First-principles data

SrPdAs in P63/mmc; r2SCAN meta-GGA; formation energy from the elements -1.08 eV/atom
PaOTe in No. 129; r2SCAN meta-GGA; crystal density 8.87 g/cm³; energy relative to competing phases -62 meV atom⁻¹; cohesive energy of the solid 6.33 eV/atom; total DOS at the Fermi energy 0.12 per eV per atom
NbAsS2 in No. 166; r2SCAN meta-GGA; volume 21.9 Å³ per atom
Na3BO3 (sodium orthoborate) in No. 14; r²SCAN+rVV10; net magnetization 0.00 μ_B/atom
NpCdSn2 in No. 123; r2SCAN meta-GGA; energy relative to competing phases -8 meV atom⁻¹; total DOS at the Fermi energy 0.51 per eV per atom
LaAlN2 in No. 14; r²SCAN+rVV10; net magnetization 0.00 μ_B/atom
Al3InAs4-on-Ge7Sn stack (Ge7Sn strain +1%, cation-first sequence); VASP (PBE) (remark: positive if it keeps its carrier in the second material); ΔEv 1.17 eV; conduction-band offset ΔEc 0.704 eV
ReMn3Sb2 in No. 115; r2SCAN meta-GGA; crystal density 9.14 g/cm³; energy relative to competing phases 115 meV atom⁻¹; cohesive energy of the solid 3.77 eV/atom; total DOS at the Fermi energy 0.50 per eV per atom